{"formula": "single Co adatom on a free-standing pristine GaS monolayer", "case": "at its adsorption site", "xc": "r²SCAN+rVV10", "Bader partial charge of cobalt [e]": 0.41, "site-projected moment of Co (Hirshfeld scheme) [μB]": 1.22, "M_tot [μB]": 1, "shortest Co–Ga interatomic distance [angstrom]": 2.14, "shortest Co–S interatomic distance [angstrom]": 2.16}
{"formula": "amorphous SiO2 with 4.1 OH groups per square nanometer", "case": "reaction O-H* + O-MoOCl3* → (O)2MoOCl2* + HCl (later ligand exchange; following O-H* + MoOCl4 → O-MoOCl3* + HCl; the grafted Mo is bonded to one O and one OH of the surface), slab model with a 1.45 nm² lateral cell", "xc": "HSE06-D3(BJ)//r²SCAN+rVV10", "remark": "not checked against measurements; one patch of a glass that a learned potential made", "E_rxn to fully separated products [eV]": 0.59, "ΔE_rxn (adsorbed products, before desorption) [eV]": 0.31, "desorption energy E_des (gaseous product) [eV]": 0.27}
{"formula": "beta-silicon nitride", "sg": "#176", "case": "(Hf_Si–C_Si) defect complex, charge state +1, C1 symmetry", "xc": "HSE06 at r²SCAN's lattice", "average distance between the defect C atom and 3 neighboring N atoms [angstrom]": 1.368}
{"formula": "H-terminated Si(001)-(2×1)", "case": "neutral Bi atom on Si's site, simulation box cross-sectional area: 2.36 nm2", "xc": "r²SCAN+rVV10", "change in the cell's outward dipole (with Bi in the top atomic layer, without that site's H, from the slab with Bi in the ninth atomic layer) [e Å]": 0.11}
{"formula": "Al(C2H5)2* + TaBr5* → Al(C2H5)2Br* + TaBr4* on Al3Ta(110) (Al termination)", "xc": "rev-vdW-DF2", "remark": "this method missed its lab check; a lower minimum lies just before the saddle; the top lies below the separated reactants or products", "barrier height from the separately adsorbed reactants [eV]": -0.10}
{"formula": "charge-compensated Gd/Ge co-doped polar orthorhombic Hf0.5Zr0.5O2 (Pca2_1) with Gd on 6.25% and Ge on 3.12% of cation sites and vacancies on 1.56% of O sites", "case": "no applied stress, one quasirandom Zr15Hf14Gd2GeO63 supercell, single-domain homogeneous reversal, Pbcm-mediated, O crossing from one side of the cation planes to the other", "xc": "PBEsol", "remark": "not checked against measurements", "ΔEsw (switching barrier) [meV per formula unit]": 138.2, "ΔE between final and initial polarization states, E_final − E_initial, with dopants kept on their original sites [meV per formula unit]": 8.6, "Ps = ΔP/2 along the c axis [μC/cm²]": 69.0}
{"formula": "amorphous oxide with a metal composition of In:Ga:Zn = 10:1:1", "case": "O atom (bonded to 2 In and 1 Ga; 3.04 Å from the defect) at interstitial H (charge -1; as H on metal; nearest metals In at 1.9 Å, In at 2.3 Å, In at 2.9 Å, Ga at 3.1 Å and Ga at 3.4 Å)", "xc": "LAK on r²SCAN geometries", "remark": "such values missed their lab check; a learned potential made the glass; usually not the lowest form at this charge", "electric quadrupole coupling constant C_Q of the O-17 nucleus [MHz]": 4.38}
{"formula": "amorphous InGaZnO4", "case": "In atom (with a share of the trapped electrons; neighbours O at 2.17, 2.22 and 2.23 Å; nearest metal Zn at 2.58 Å; 1.42 Å from the defect) at an O vacancy holding one H (charge -1; as H on metal; the missing O was bonded to 1 In and 3 Zn; nearest metals In at 1.4 Å, Zn at 2.2 Å, Zn at 2.4 Å, Zn at 3.0 Å and In at 3.2 Å)", "xc": "HSE06 on r²SCAN geometries", "remark": "such values missed their lab check, which had only other elements; a learned potential made the glass; metals trap two of the electrons, and in HSE06 such forms are almost never as stable as charge +1; includes a lasting rearrangement of the glass", "¹¹⁵In nuclear quadrupole coupling constant (C_Q) [MHz]": -297, "electric field gradient asymmetry parameter": 0.45}
{"formula": "hydroxylated α-Al2O3(0001), with 15.3 bridging OH per nm²", "case": "surface O atom (bonded to 2 Al, and to Si of the adsorbate; accepting an H bond from O; 0.2 Å above the adsorbate-free surface's top heavy atom) beside the adsorbed product of the step O-SiMe2(NMe2)* + H2O → O-SiMe2(OH)* + HNMe2 (earlier: SiMe2(NMe2)2 binds at O-H and loses NMe2 as HNMe2), coverage 0.73 per nm²", "xc": "r²SCAN on r²SCAN+rVV10 geometries", "remark": "the product may have lower forms", "ground-state partial charge on O from Bader analysis [e]": -1.64, "Bader atomic charge q(O) in the core-hole final state, hole charge counted [e]": -0.94}
{"formula": "w-ZnO:Mg with Mg at 16.7% of cation sites", "case": "(0001) film, +2% biaxial strain, Zn40Mg8O48 SQS cell, homogeneous polarization switching via the h-BN-like structure", "xc": "PBEsol", "remark": "the same calculation in r2SCAN+rVV10 missed its lab check; real films switch at far lower fields", "intrinsic Ec from the steepest slope of the path (forward) [MV/cm]": 16.4, "intrinsic coercive field from the maximum slope of the switching path, backward [MV/cm]": 16.6}
{"formula": "hydroxylated cubic bixbyite In2O3(111) (3.4 bridging OH/nm²)", "case": "C atom (in C9H24HfN3; bonded to 3 H and N; C-N 1.46 Å; one of 2 alike) of the adsorbed product of the step O-H* + Hf(NEtMe)4 → O-Hf(NEtMe)3* + HNEtMe, adsorption density 0.56 nm⁻²", "xc": "r²SCAN ΔSCF on r²SCAN+rVV10 geometries", "remark": "not checked against measurements; the product may have lower forms", "ΔBE(C 1s) relative to C bonded to 3 H and 1 N in Hf(NEtMe)4(g) [eV]": -0.99, "initial-state C 1s CLS (ref. C bound to 3 H and N in TEMAH gas) [eV]": -0.18, "screening part of the C 1s CLS (ref. C bonded to 3 H and N in TEMAH gas) [eV]": -0.81}
{"formula": "surface reaction CH3N(CH)CHCN(CH3)CH3_ads → CH3N(CH)CHCN(CH2)CH3_ads + H_ads on single-crystal Co(0001)", "xc": "optB88-vdW//rev-vdW-DF2", "remark": "not checked against measurements", "reaction energy at infinite separation of the adsorbed species [eV]": 0.03}
{"formula": "hydrogen-terminated 4H-SiC (0001) with bilayer-height steps", "case": "reaction H* → H(g) (desorption of a radical) at a surface C atom at a step's edge, slab model with a 2.62 nm² lateral cell", "xc": "ωB97M-V//r²SCAN+rVV10", "remark": "not checked against measurements", "desorption energy, ΔE_des [eV]": 4.68}
{"formula": "HfO2:Ca (Pca2₁, 3.12% cation-site substitution, 1.56% of O sites vacant for charge balance)", "case": "in-plane lattice fixed to the polar phase's (111) plane at -1% biaxial strain, most stable orientation of this phase, one Hf31CaO63 special quasirandom structure", "xc": "PBEsol", "remark": "not checked against measurements", "shortest cell edge in the pseudocubic setting [angstrom]": 5.006, "intermediate pseudocubic lattice parameter [angstrom]": 5.046, "largest pseudocubic lattice parameter [angstrom]": 5.209}
{"formula": "substitutional Zn at a site 4.6 Å below the W(100) surface", "xc": "BEEF-vdW on rescaled rev-vdW-DF2 geometries", "remark": "the same calculation in rev-vdW-DF2 missed its lab check on pure metals", "reaction energy ΔE for host + Zn(s) → Zn-substituted host + W(s) [eV]": 1.49}
{"formula": "copper cluster (n = 5) on a bare GaAs(110) substrate", "case": "most stable structure located, not reacted with the substrate", "xc": "rev-vdW-DF2", "remark": "the same calculation in r2SCAN+rVV10 missed its lab check; an atom lies within the surface; may include a change of the surface itself; rests on an intact structure that is metastable against reacting with the surface", "detachment energy of one atom to an isolated adatom [eV]": 0.74}
{"formula": "cristobalite-like germanium diselenide", "sg": "#122", "case": "Ti_Ge defect", "xc": "HSE06", "remark": "a charge may not be stable; a further charge may be stable; this method missed its lab check", "q_min (lowest stable charge state) [e]": -2}
{"formula": "the gas-phase dissociative electron attachment e⁻ + RuOCl4 → RuCl4⁻ + O", "xc": "PBE0-D3(BJ)//ωB97X-D3(BJ)", "remark": "not checked against measurements", "thermochemical threshold at 0 K [eV]": -1.04}
{"formula": "pristine Ru(0001)", "case": "reaction C2H3O2* + H2O → AcOH + OH* at a full inhibitor layer of acetic acid (bound by AcOH → C2H3O2* + ½ H2; 7.6 per nm²), cell footprint 1.57 nm², gas pressure set to 10 Pa", "xc": "transition-state theory on rev-vdW-DF2//r²SCAN+rVV10", "remark": "r2SCAN+rVV10 missed its lab check on layers' densities and losses", "base-10 logarithm of the reverse rate coefficient in s⁻¹ at 250 °C": 12.7, "Ea for desorption of the gaseous product (Arrhenius, 250 °C) [eV]": 0.65, "log10 k_des (k_des in s⁻¹) for the gaseous product at 250 °C": 12.9, "log10 of the reaction probability at 250 °C": -11.4}
{"formula": "dissociation of [MnF3(H2O)3]⁻ into [MnF3(OH)(H2O)2]²⁻ and H⁺ in water", "xc": "r²SCAN-D4/SMD//B3LYP-D4 with 12 explicit outer waters", "remark": "the same calculation in ωB97M-V/SMD missed its lab check; the method's mean absolute error on like measurements is 2.6 log units", "−log Ka at 25 °C": 9.6}
{"formula": "N migration at Ta(110) (toward the bulk)", "case": "1.6 N/nm², most stable site at depth ≤ 2.15 Å → most stable site at 2.15–4.3 Å depth", "xc": "RPBE on rescaled rev-vdW-DF2 geometries", "overall classical barrier height (ZPE excluded) [eV]": 1.52}
{"formula": "(2×1)-reconstructed Si0.5Ge0.5(100) with each dimer atom capped by one Cl", "case": "SiH4 adsorbed, cell footprint 1.22 nm², gas pressure set to 10 Pa", "xc": "transition-state theory on optB88-vdW//r²SCAN+rVV10", "remark": "not checked against measurements; one random arrangement of the alloy", "log10 of the equilibrium fractional coverage by the intact molecule at 250 °C, ignoring reactions": -7.7}
{"formula": "disordered RuO2 layer on Ru(0001), with 3.8 OH per nm² (a model of ruthenium's native oxide)", "case": "reaction O-H* + Hf(NMe2)4 → O-Hf(NMe2)3* + HNMe2 (Hf(NMe2)4 = tetrakis(dimethylamido)hafnium) at a full inhibitor layer of (dimethylamino)trimethylsilane (bound by SiMe3(NMe2) + H* → SiC3H9* + C2H7N; 2.5 per nm²), less one molecule per cell,, cell footprint 1.57 nm², gas pressure set to 10 Pa", "xc": "transition-state theory on r²SCAN+rVV10", "remark": "not checked against measurements; from a constrained structure, not a true saddle; one patch of a glass that a learned potential made; the top may be a constrained point on the way into the layer; with estimated vibrations", "log10 of the site-normalized net reaction rate in s⁻¹ at 150 °C, with competing channels neglected": -1.3, "log10 of the site-normalized net reaction rate in s⁻¹ at 250 °C, with competing channels neglected": -1.7, "log10 of the site-normalized net reaction rate in s⁻¹ at 350 °C, with competing channels neglected": -1.9}
{"formula": "reactant complex (RC) of Al(CH3)3(g) + Si(OOH)(OSiH3)3(g) → Al(OOSi(OSiH3)3)(CH3)2(g) + CH4(g)", "case": "singlet; second reactant: a molecular model of a hydroperoxide; surface modeled: silica", "xc": "ωB97X-D3(BJ)", "Al–C distance (bond broken in the reaction) [angstrom]": 1.99, "MBO of the Al–C bond that breaks in the reaction": 0.97, "H–O distance (bond broken in the reaction) [angstrom]": 0.98, "MBO of the H–O bond that breaks in the reaction": 0.90, "Al-O bond distance (bond that forms during the reaction) [angstrom]": 2.83, "Al-O Mayer bond order (bond formed by the reaction)": 0.04}
{"formula": "(001)-oriented SnF4 surface", "case": "reaction Sn(CH3)3* + F* + Al(CH3)3(g) → Sn(CH3)4* + AlF(CH3)2(g) at a top Sn atom (originally bonded to 6 F), periodic surface cell, 1.65 nm² in area", "xc": "rev-vdW-DF2//r²SCAN+rVV10", "remark": "not checked against measurements; a state is an ion pair, not a neutral adsorbed molecule; a state may be metastable", "energy change on ligand uptake [eV]": -0.89}
{"formula": "amorphous oxide with a metal composition of In:Ga:Zn = 1:2:1", "case": "In atom (with a share of the trapped electrons; neighbours O at 2.11, 2.13, 2.31 and 2.50 Å; nearest metal In at 2.92 Å; 2.64 Å from the defect) at interstitial H (charge -1; as a hydroxyl; nearest metals In at 2.5 Å, In at 2.6 Å, In at 2.6 Å, Ga at 2.9 Å and In at 3.0 Å)", "xc": "HSE06 ΔSCF on r²SCAN geometries", "remark": "not checked against measurements; a learned potential made the glass; it may ionize in a larger cell; metals trap two of the electrons, and in HSE06 such forms are almost never as stable as charge +1; includes a lasting rearrangement of the glass; without the cell's charged background, about 0.2 eV higher per unit of positive charge", "In 3d XPS binding energy shift vs. the mean over In atoms in the defect-free film [eV]": -0.57}
{"formula": "fluorinated monoclinic ZrO2(001), with 7.5 bridging F per nm²", "case": "recoil ejection of O from the surface, kick along the outward normal to the O atom, which has 2 O-Zr bonds to the surface and lies 0.22 Å below the highest atom, 1.07 nm² cell at 0 K", "xc": "r²SCAN molecular dynamics", "remark": "not checked against measurements", "est. post-escape outward K.E. of O (recoil energy 10.43 eV) [eV]": 0.40, "est. post-escape outward K.E. of O (recoil energy 13.39 eV) [eV]": 3.53}
{"formula": "otherwise clean Si(001)-2×1", "case": "reaction Al(CH3)2* → AlCH3* + CH3* (decomposition of an adsorbed fragment; the group's CH3 moves to a surface Si atom that is three or more bonds from its site, and its Al atom bonds to a surface Si atom that is two bonds from its site) at the two atoms of one dimer (Si-Al(CH3)2 and Si-CH3), 2.36 nm² cell", "xc": "RPBE//r²SCAN+rVV10", "remark": "not checked against measurements; a state with two lone dangling bonds may have a lower, spin-polarized form; the surface rearranged as it relaxed", "reaction energy [eV]": -0.72}
{"formula": "bare Mo(110)", "case": "reaction MoCl5 → MoCl4* + Cl* at a full inhibitor layer of HCOOH (bound by HCOOH → CHO2* + ½ H2; 7.2 per nm²), less one molecule per cell,, 1.54 nm² cell, gas at 10 Pa", "xc": "transition-state theory on rev-vdW-DF2//r²SCAN+rVV10", "remark": "not checked against measurements; a product has no bond to the surface, and might desorb; from a constrained structure, not a true saddle; the inhibitors move aside, over an unknown barrier; the product can fall back, so it assumes a further step that takes 1 s; with estimated vibrations", "log10 of the site-normalized net reaction rate in s⁻¹ at 250 °C, with competing channels neglected": -5.2, "log10 of the site-normalized net reaction rate in s⁻¹ at 400 °C, with competing channels neglected": -4.1, "log10 of the site-normalized net reaction rate in s⁻¹ at 550 °C, with competing channels neglected": -5.3}
{"formula": "gas-phase reaction Y(tBu)3 → Y(tBu)2 + tBu", "xc": "ωB97M(2)//PBE0-D3(BJ)", "remark": "not checked against measurements", "BDE at 298 K [kJ mol⁻¹]": 238.9}
{"formula": "amorphous TiO2 surface bearing 4.1 OH groups per nm²", "case": "reaction O-H* + MoO2Cl2 → O-MoO2Cl* + HCl at a full inhibitor layer of ethanol (bound by EtOH + OH* → C2H5O* + H2O; 4.1 per nm²), less one molecule per cell,, 1.46 nm² of surface per supercell", "xc": "optB88-vdW//r²SCAN+rVV10", "remark": "not checked against measurements; from a constrained structure, not a true saddle; one patch of a glass that a learned potential made; the products lie above the transition state", "transition-state energy referenced to the reactants at infinite separation [eV]": -0.28, "transition-state destabilization by the inhibitor (positive if raised), inhibited minus uninhibited surface at their respective best sites [eV]": 0.50}
{"formula": "gaseous HBr", "case": "name: hydrogen bromide", "xc": "ωB97M-V//ωB97X-D3(BJ)", "Br 4p contribution to the orbital from which the electron is removed in vertical ionisation [%]": 100, "√⟨r²⟩ of the orbital emptied upon vertical ionization [angstrom]": 1.2}